Formula & Case & Theory & Remark & Stable charge state throughout the Si band gap [e] \\
\hline
Si dangling bond (backed by three O) with added F near the interface of SiO2 on Si(001) under 1.5% biaxial tension & in the amorphous SiO2, 3.6 Å away from interface 2 & HSE & one site in one model; shallow levels aren't counted; a lower structure may be missing & 0.00 \\
interstitial O near the interfaces of the Si(001)/SiO2/Hf0.5Zr0.5O2 stack & 0.6 Å into the Si from interface 1, the upper (001) face of Si against SiO2, bonded to 2 Si at charge 0 & HSE & one site in one model; shallow levels aren't counted; the defect moves or rebonds away from this site & 0.00 \\
complex of one oxygen vacancy and 2 hydrogen atoms near the interface of Si4O5N2 on Si(001) & in the amorphous Si4O5N2, 0.6 Å away from interface 1 & r²SCAN & one site in one model; shallow levels aren't counted & 0.00 \\
an N vacancy with added H near the interface of Si2N2O on Si(001) & 0.2 Å into the Si from interface 1 & HISS & one site in one model; shallow levels aren't counted; the defect moves or rebonds away from this site; includes a wider rearrangement of the stack & 0.00 \\